HSE12s run on TaNi4Al5 [P4/mmm], (110) surface, 6.0 Å film finished: theoretical band gap = 0.00 eV
HSE06 hybrid DFT run on ordered Ba₀.₂₅Sr₀.₇₅S (110) surface [P4/mmm, No. 123], 15.2 Å thin film finished: theoretical band gap = 3.27 eV
HSE06 hybrid DFT run on Zn2Cd2SSeTe2 [Amm2] finished: theoretical band gap = 1.47 eV
r2SCAN meta-GGA run on ReB2-type WB2 [P63/mmc], (10-10) surface, 10.1 Å film finished: theoretical band gap = 0.00 eV
PBEsol+DMFT run on TaV3Te8 [R-3m], sheet, 2 layers finished: theoretical band gap = 0.00 eV
HSE06+D3(BJ) run on Bi3InSb2Te9 [Cm], sheet, 1 layer finished: theoretical band gap = 1.04 eV
HSE12s run on ordered BaSi₀.₇₅Ge₂.₂₅ [Cm, No. 8] finished: theoretical band gap = 0.00 eV
DD-r²SCANH run on O6 Pb1 Sn2 Sr1 [I4̄2m, No. 121] finished: theoretical band gap = 3.63 eV
HSE06 hybrid DFT run on Ge3 Hf1 Pd3 Sc2 (110) surface [Amm2, No. 38], 7.3 Å thin film finished: theoretical band gap = 0.00 eV
sX-LDA run on As1 Ba1 O8 P1 Se1 [Cm, No. 8] finished: theoretical band gap = 3.50 eV
HISS run on Hf1 O4 V1, thin (001)-oriented layer, ~10 Å thick ({110} of the parent tetragonal lattice), outermost O replaced by Se finished: theoretical band gap = 0.00 eV
HSE06@PBE run on tripotassium phosphide [P6₃/mmc, No. 194] finished: theoretical band gap = 0.93 eV
vdW-DF2 run on Hg3S2Se [Cc] finished: theoretical band gap = 0.00 eV
r2SCAN meta-GGA run on Co4 Fe1 Pt5 (110) surface [Pmmm, No. 47], 4.3 Å thin film finished: theoretical band gap = 0.00 eV
HSE06 hybrid DFT run on Zr2N2Se [P63/mmc], (10-11) surface, 12.2 Å film finished: theoretical band gap = 1.83 eV
vdW-DF-cx run on Ga1 Ni5 Se2 [I4/mmm, No. 139], isolated sheet, 1 ML finished: theoretical band gap = 0.00 eV